Computed values

NaIn2Cl3 in Immm
functional: r2SCAN+rVV10
hole mass (harmonic mean over directions): 0.571 m_e

Sc3InGaN5 in Imm2
functional: DFT-LDA
remark: doubtful
hole mass (harmonic mean over directions): 0.443 m_e

Be2Mg2Se3Te in R3m
functional: PBEsol+D3(BJ)+U
hole mass (harmonic mean over directions): 0.379 m_e

Ba4TeO3 in Pm-3m
functional: HSE06 hybrid DFT
hole mass (harmonic mean over directions): 0.449 m_e

Ca6ZrSe8 in Fm-3m
functional: GGA-PBEsol
hole mass (harmonic mean over directions): 0.462 m_e
shear modulus (Hill average): 29.97 GPa
Young's modulus (Hill average): 73.76 GPa
elastic constant C11: 101.5 GPa
elastic constant C12: 17.73 GPa

Na2ScBiS4 in P2/m
functional: HSE06 hybrid DFT
remark: doubtful
hole mass (harmonic mean over directions): 0.798 m_e

Cd4SSeTe2 in I-42m
functional: r2SCAN meta-GGA
hole mass (harmonic mean over directions): 0.233 m_e

Cs2Zn2SnTe4 in C2/m
functional: DFT-LDA
hole mass (harmonic mean over directions): 0.685 m_e

Sb2InGaS6 in R3
functional: revTPSS
hole mass (harmonic mean over directions): 0.628 m_e

Ba2AlAsO6 in Fm-3m
functional: r2SCAN meta-GGA
remark: doubtful
hole mass (harmonic mean over directions): 1.054 m_e

Cd2Zn2SSe3 in R3m
functional: GGA-PBEsol
hole mass (harmonic mean over directions): 0.209 m_e
shear modulus (Hill average): 20.35 GPa
Young's modulus (Hill average): 54.71 GPa
elastic constant C11: 87.41 GPa
elastic constant C12: 41.73 GPa

Cs2SbO3F in I4mm
functional: AM05
hole mass (harmonic mean over directions): 1.486 m_e

Na2AcYTeS3 in Pm
functional: HSE06 hybrid DFT
remark: doubtful
hole mass (harmonic mean over directions): 0.603 m_e

TlGa3O4Cl4 in Fmm2
functional: rVV10
hole mass (harmonic mean over directions): 1.950 m_e
highest zone-centre vibration of the computed cell: 672.1 cm⁻¹

LaAlF6 in Fm-3m
functional: AM05
remark: doubtful
hole mass (harmonic mean over directions): 5.588 m_e

SrBeSbH in P3m1
functional: r2SCAN meta-GGA
hole mass (harmonic mean over directions): 0.417 m_e